Calculated properties

- amorphous InGaZnO4 (cooled at 3 K/ps), O atom (bonded to 2 In and 1 Zn at 1.89 to 2.06 Å) (the lower in coupling of 2 such), defect-free, quenched sample 3: HSE06 on r2SCAN geometries (remark: such values missed their lab check; a learned potential made the glass) C_Q (e²qQ/h) of ¹⁷O 4.82 MHz